First-principles data

silicon (Si), defect pair of a N substitutional and a Pt substitutional (N_Si–Pt_Si), charge 0, spin 1/2, about C1 symmetry, nucleus: Si with 4 Si at 2.35 to 2.38 Å, 3.81 Å from the atom with the most spin by DD-PBE0 on HSE06 geometries (remark: this charge is never the stable one) => net spin on the atom (in its Voronoi cell) 0.039 electrons
β-silicon nitride (P63/m, No. 176), defect pair of P incorporated on the Si sublattice and a N monovacancy (P_Si–V_N), charge -3, spin 1/2, on the N site with 3 Si at a mean 1.74 Å, about Cs symmetry, nucleus: Si with 4 N at 1.62 to 1.77 Å, 3.41 Å from the atom with the most spin by HSE06 hybrid DFT (remark: its atoms moved far from the named sites) => net spin on the atom (in its Voronoi cell) -0.001 electrons, net s spin on the atom (in its PAW sphere) -0.001 electrons, net p spin on the atom (in its PAW sphere) -0.001 electrons
4H-silicon carbide, defect pair of N incorporated on the C sublattice and O incorporated on the C sublattice (N_C–O_C), 4H polytype, charge 0, spin 1/2, on the hexagonal site of C and the quasi-cubic site of C, about Cs symmetry, nucleus: C with 4 Si at 1.89 to 1.91 Å, 3.4 Å from the atom with the most spin by r²SCAN on HSE06 geometries (remark: this charge is never the stable one) => net spin on the atom (in its Voronoi cell) 0.002 electrons
monoclinic HfO2 (P21/c), Ru on Hf's site, charge -3, spin 1/2, about C1 symmetry, nucleus: Ru with 4 O at 2.02 to 2.13 Å and 1 Hf at 2.67 Å, part of the defect and with the most spin by PBEsol on HSE06 geometries (remark: this charge is never the stable one) => net spin on the atom (in its Voronoi cell) 0.905 electrons